Calculated properties

Compound, Space group, Method, Result
tetragonal TiCr₂Mn₃, P4/mmm, r²SCAN, distance between the nearest chromium and manganese atoms 2.62 Å; distance between the nearest titanium and manganese atoms 2.69 Å
hexagonal Mg₂PtGa₃, P6₃/mmc, r²SCAN, nearest-neighbour Ga–Ga distance 2.56 Å; distance between the nearest platinum and gallium atoms 2.62 Å; distance between the nearest magnesium and gallium atoms 3.03 Å
alpha-PbO2-type magnesium dihydride, -, r²SCAN, distance between the nearest magnesium and hydrogen atoms 1.91 Å
Heusler LaAu₂In, Fm3̄m, r²SCAN, distance between the nearest gold and indium atoms 3.12 Å; distance between the nearest lanthanum and gold atoms 3.12 Å
YAuZn4, P-6m2, r²SCAN, nearest-neighbour Zn–Zn distance 2.59 Å; distance between the nearest gold and zinc atoms 2.65 Å; distance between the nearest yttrium and gold atoms 3.04 Å
tetragonal Fr₂VCl₅, P4/mmm, r²SCAN+U+rVV10, distance between the nearest vanadium and chlorine atoms 2.37 Å; distance between the nearest francium and chlorine atoms 3.61 Å
triclinic Zr₃(AsO₄)₄(O₂)₂, P1̄, r²SCAN, nearest-neighbour O–O distance 1.20 Å; distance between the nearest arsenic and oxygen atoms 1.66 Å; distance between the nearest zirconium and oxygen atoms 2.00 Å
KCaCuF6, Imma, r²SCAN, distance between the nearest copper and fluorine atoms 1.87 Å; distance between the nearest calcium and fluorine atoms 2.20 Å; distance between the nearest potassium and fluorine atoms 2.78 Å
Gd3Pt, Pnma, r²SCAN, distance between the nearest gadolinium and platinum atoms 2.87 Å
monoclinic C₈H₁₈Cl₂Cu₂S₂, P2₁/c, r²SCAN+rVV10, distance between the nearest carbon and hydrogen atoms 1.09 Å; distance between the nearest carbon and sulfur atoms 1.82 Å; distance between the nearest copper and sulfur atoms 2.24 Å; distance between the nearest copper and chlorine atoms 2.34 Å
monoclinic Sr₈ZnIn₂, C2/m, r²SCAN, distance between the nearest strontium and indium atoms 3.38 Å; distance between the nearest strontium and zinc atoms 3.43 Å
Mg4Pt3Au, P4/mmm, r²SCAN, distance between the nearest magnesium and platinum atoms 2.72 Å; distance between the nearest magnesium and gold atoms 2.85 Å
monoclinic AgPS₂, C2/c, r²SCAN, distance between the nearest phosphorus and sulfur atoms 2.09 Å; distance between the nearest silver and sulfur atoms 2.41 Å
rhombohedral Hf₂AlC, R3̄m, r²SCAN, distance between the nearest hafnium and carbon atoms 2.26 Å; distance between the nearest hafnium and aluminum atoms 3.00 Å
orthorhombic Pd₅Pt₆Ag, Immm, r²SCAN, distance between the nearest palladium and silver atoms 2.75 Å; nearest-neighbour Pt–Pt distance 2.75 Å; distance between the nearest palladium and platinum atoms 2.76 Å
monoclinic Mg₈PtBi₂, C2/m, r²SCAN, distance between the nearest magnesium and platinum atoms 2.65 Å; distance between the nearest magnesium and bismuth atoms 2.98 Å
rhombohedral Hg₃FeO₂F₆, R3̄m, r²SCAN+U+rVV10, distance between the nearest iron and fluorine atoms 1.93 Å; distance between the nearest mercury and oxygen atoms 2.10 Å
Li2MgPd3O8, R-3m, r²SCAN, distance between the nearest lithium and oxygen atoms 1.95 Å; distance between the nearest palladium and oxygen atoms 2.01 Å; distance between the nearest magnesium and oxygen atoms 2.06 Å
hexagonal Y₃Mg₃PdSi₂, P6̄2m, r²SCAN, distance between the nearest magnesium and palladium atoms 2.76 Å; distance between the nearest magnesium and silicon atoms 2.81 Å; distance between the nearest yttrium and palladium atoms 3.03 Å
orthorhombic AuScSnSe₃, Pnma, r²SCAN+rVV10, distance between the nearest gold and selenium atoms 2.42 Å; distance between the nearest scandium and selenium atoms 2.69 Å; distance between the nearest tin and selenium atoms 2.78 Å
cubic Sc₁₂Co₆Pd, Im3̄, r²SCAN, nearest-neighbour Co–Co distance 2.14 Å; distance between the nearest scandium and cobalt atoms 2.47 Å; distance between the nearest scandium and palladium atoms 3.14 Å
monoclinic OsSeS, P2₁/c, r²SCAN, distance between the nearest osmium and sulfur atoms 2.35 Å; distance between the nearest osmium and selenium atoms 2.45 Å
orthorhombic RhCmO₃, Pnma, r²SCAN, distance between the nearest rhodium and oxygen atoms 2.05 Å; Cm–O nearest-neighbor distance 2.29 Å
tetragonal Ca₅Cu₂N₄, P4/ncc, r²SCAN, distance between the nearest copper and nitrogen atoms 1.85 Å; distance between the nearest calcium and nitrogen atoms 2.37 Å